First-principles data

Crystal & Symmetry & System & Method & Remark & Result \\
\hline
zircon-type HfO₄Si & - & yttrium atom occupying a silicon lattice site (YSi) & r2SCAN meta-GGA & this charge state isn't settled & Bader charge of the Y atom (defect charge +3) 2.15 e; Bader charge of the Y atom (defect charge +2) 2.17 e; Bader charge of the Y atom (defect charge -1) 2.15 e \\
zincblende GeSi & F-43m, No. 216 & yttrium atom occupying a silicon lattice site (YSi) & r2SCAN meta-GGA & - & Bader charge of the Y atom (defect charge +1) 1.61 e; Bader charge of the Y atom (defect charge 0) 1.65 e; Bader charge of the Y atom (defect charge -1) 1.68 e \\
HfO₄Zr & P-1, No. 2 & yttrium atom occupying a zirconium lattice site (YZr), ordered phase of the alloy & r2SCAN meta-GGA & - & Bader charge of the Y atom (defect charge +1) 2.23 e; Bader charge of the Y atom (defect charge -1) 2.23 e \\
As₂Se₃ & C2/m, No. 12 & yttrium atom occupying an arsenic lattice site (YAs), Wyckoff letter i, multiplicity 4, bonded to 6 Se, mean bond length 2.68 Å & r²SCAN+rVV10 & this charge state isn't settled & Bader charge of the Y atom (defect charge -2) 1.87 e \\